Calculated properties

Crystal	Space group	Method	Volume per atom [Å3/atom]
Cs5AgPoO2	P4/mmm	r²SCAN+rVV10	38.6